Calculated properties

a-Hf<sub>2</sub>Si<sub>2</sub>O<sub>5</sub>N<sub>2</sub>, reaction Hf-N + NH3 → Hf-NH2 + H-N of one molecule with one Hf-N bond, at one Hf–N bond taken as typical, 2 Å long and at 100° and 139° to the leaving atom's other bonds, attacked Hf coordinated to 5 O and 1 N, leaving N to 2 Si and 1 Hf | r2SCAN+rVV10 (remark: barely checked against measurements; a learned potential made the glass; other bonds change too; probably about 0.2 eV too low, to judge by coupled cluster on molecules; the search is unsure in glasses with a metal; includes the molecule's move from another atom, where it may react more easily; the attacked bond doesn't fully break; a higher saddle may lie on the way) | activation barrier (from the molecule's lowest state beside the bond) 1.41 eV
CH<sub>3</sub>C(CH<sub>3</sub>)O adsorbed on the Al-terminated (110) surface of γ-TiAl | rev-vdW-DF2 (remark: this method missed its lab check on binding energies) | harmonic free energy of adsorption at 10 Pa (200 °C) -0.15 eV | harmonic free energy of adsorption at 10 Pa (300 °C) 0.15 eV | harmonic free energy of adsorption at 10 Pa (400 °C) 0.44 eV